First-principles data

transition-state theory on HSE06-D3(BJ)//r2SCAN+rVV10 (no better than guessing on published processes) run on Si(100)-(2×1), with one OH and one H on each dimer, and every OH on the same side of the row versus methylated amorphous SiO2 (a model of SiOCH), with 2.8 Si-CH3 and 1.4 OH per nm², initial uptake of tricarbonyl(2,3-dimethylbutadiene)ruthenium with no inhibitor, precursor at 10 Pa (remark: r2SCAN+rVV10 missed its lab check on sticking probabilities; first steps on ideal surfaces, not a film's selectivity; one patch of a glass that a learned potential made; the limits are for a further step that takes 1 s or no time; the slab may have a lower form; this approach missed its lab check on selectivity; uptake on SiOCH may be too low) finished: lower limit of log10 of the uptake rate on hydroxylated Si over that on SiOCH (250 °C) = -2.9, lower limit of log10 of the uptake rate on hydroxylated Si over that on SiOCH (350 °C) = -3.1, upper limit of log10 of the uptake rate on hydroxylated Si over that on SiOCH (250 °C) = 1.7, upper limit of log10 of the uptake rate on hydroxylated Si over that on SiOCH (350 °C) = 2.6